Simulation summary

Compound & Symmetry & Theory & DOS within ~0.4 eV of E$_{F}$ [states/eV per atom] \\
\hline
monoclinic In$_{8}$N$_{5}$P$_{3}$ & Pm & DFT-HSE06 & 0.049 \\